Simulation summary

Mo(110) surface with a 1/2 ML (2×1) oxygen overlayer in threefold sites, surface Mo atom (bonded to 2 O and 10 Mo, and to O of the adsorbate; 1.1 Å below the adsorbate-free surface's top heavy atom) beside reacted MeSO3H (split into CH3O3S (on Mo) and H (on O)), adsorption density 0.89 nm⁻²; r2SCAN on r2SCAN+rVV10 geometries (remark: other products may be lower); net Bader charge of the molybdenum atom in the ground state 0.75 e; Bader charge on core-ionised Mo, counting the hole's positive charge 0.29 e